The Ta 4f core level of cubic Laves phase Cr2Ta (reference: tantalum, in space group 229) was studied in r2SCAN meta-GGA, where its binding energy from the Fermi level equals 22.53 eV, its binding energy shift equals 0.93 eV, its initial state part of the shift equals 0.76 eV and its screening part of the shift equals 0.16 eV.

The Zr 3d5/2 core level of Zr3O2 (space group R-3c) was studied in HSE06 hybrid DFT, where its binding energy from the Fermi level equals 178.69 eV.

Within r2SCAN meta-GGA, the Pd 3d core level of ZrAl3-type Pd3Mg (reference: palladium, in space group 225) is found to have a binding energy from the Fermi level of 335.41 eV, a binding energy shift of 0.33 eV, an initial state part of the shift of -0.13 eV and a screening part of the shift of 0.46 eV.

Within r2SCAN meta-GGA, the Mo 3d core level of alpha-MoSi2 (space group I4/mmm) (reference: molybdenum, in space group 229) is found to have a binding energy from the Fermi level of 227.55 eV, a binding energy shift of -0.35 eV, an initial state part of the shift of -0.50 eV and a screening part of the shift of 0.14 eV.

Within HSE06 hybrid DFT, the Sc 2p3/2 core level of Ga2MgSc2 (space group P4/mbm) is found to have a binding energy from the Fermi level of 398.21 eV.

Within r2SCAN meta-GGA, the N 1s core level of rock-salt MnN (space group Fm-3m) (reference: TiN, in space group 225) is found to have a binding energy from the Fermi level of 396.46 eV, a binding energy shift of -0.71 eV, an initial state part of the shift of -0.30 eV and a screening part of the shift of -0.41 eV.

The Sn 3d core level of low-temperature Sn2Ni3 (reference: white tin, in space group 141) was studied in r2SCAN meta-GGA, where its binding energy from the Fermi level equals 484.92 eV, its binding energy shift equals 0.02 eV, its initial state part of the shift equals -0.18 eV and its screening part of the shift equals 0.20 eV.

Within r2SCAN meta-GGA, the Pd 3d core level of D022 Pd3V (space group I4/mmm) (reference: palladium, in space group 225) is found to have a binding energy from the Fermi level of 335.89 eV, a binding energy shift of 0.81 eV, an initial state part of the shift of 0.41 eV and a screening part of the shift of 0.40 eV.